Simulation summary

Calculations on ZrTiPt (P4/nmm) with DFT (PBEsol) yield a formation energy of -0.7 eV/atom. Calculations on K3RbBeAs2 (R3m) with DFT (PBEsol) yield a V/N of 34 Å3/atom. Calculations on InLaOSe$_{2}$ (P4/nmm, #129) with MACE-MPA-0 (machine-learned potential) yield a V/N of 23 Å3/atom. With DFT (r2SCAN), we obtain for GaAlCu$_{2}$Se$_{2}$Te$_{2}$ (C2, #5) a reciprocal of the direction-averaged inverse hole effective mass of 0.266 m_e, a highest Gamma-point phonon wavenumber of the calculated cell of 329.4 1/cm and a ΔE$_{mix}$ vs. I212121 CuAlSeTe and I212121 CuGaSeTe of 0.752 meV per atom. With hybrid DFT (HSE06), we obtain for TiCrSi$_{3}$C$_{5}$ (P3m1, #156) (+1% isotropic strain within the (0001) plane) a V/N of 11 Å3/atom. Calculations on Ti2Pt2Cu2InAl (P-4m2) with DFT (r2SCAN) yield a N(E) within ~0.2 eV of E$_{F}$ of 0.405 states/eV per atom. With hybrid DFT (HSE06), we obtain for KHBr2 (C2/c) a theoretical band-gap energy of 5.6 eV. Calculations on HfZnGa2 (P4/mmm) (on the lattice of TiZnGa2) with DFT (r2SCAN) yield a phonon contribution to the basal-plane electrical resistivity at 300 K of 5.805 μΩ·cm, an e-ph resistivity at 300 K (I ∥ c) of 5.132 μΩ·cm, a λ of 0.196 and an electron mean free path at 300 K of 24.51 nm. Calculations on Ir$_{2}$TaSc (Pm, #6) with hybrid DFT (HSE06) yield a N(E) within ~0.2 eV of E$_{F}$ of 0.354 states/eV per atom and a mean Fermi speed of 5.341 10⁵ m/s. With DFT (PBEsol), we obtain for Au2ZnSiSe2S2 (C2) a theoretical band-gap energy of 0.7 eV. Calculations on Cu$_{4}$AgTa (F-43m, #216) with PET-OMAD-S (machine-learned potential) yield a G$_{Hill}$ of 70.47 GPa, a Young's modulus (Voigt–Reuss–Hill average) of 185.5 GPa, an elastic constant C$_{11}$ of 236.9 GPa, an elastic constant C$_{12}$ of 134.3 GPa, an elastic constant C$_{44}$ of 87.17 GPa and a Poisson's ratio (Voigt–Reuss–Hill average) of 0.317. Calculations on ScYCs$_{2}$S$_{4}$ (P-3m1, #164) with DFT (PBEsol) yield an effective mass of electrons of 0.53 m_e.